BiGaF6 (R-3) by r2SCAN meta-GGA -> m_e* 0.79 m0